DFT results

| crystal | space group | case | functional | separation of the indium–antimony neighbours most extended by the load when sheared to 0% strain [Å] | separation of the indium–antimony neighbours most extended by the load when sheared to 1.4% strain [Å] | separation of the indium–antimony neighbours most extended by the load when sheared to 3.5% strain [Å] | separation of the indium–antimony neighbours most extended by the load when sheared to 7% strain [Å] | separation of the indium–antimony neighbours most extended by the load when sheared to 10.5% strain [Å] | separation of the indium–antimony neighbours most extended by the load when sheared to 14% strain [Å] |
|---|---|---|---|---|---|---|---|---|---|
| InSb (indium(III) antimonide) | F-43m, No. 216 | under (111)[11-2] shear, all other stress components relaxed | DFT (r2SCAN) | 2.840 | 2.842 | 2.847 | 2.853 | 2.860 | 2.867 |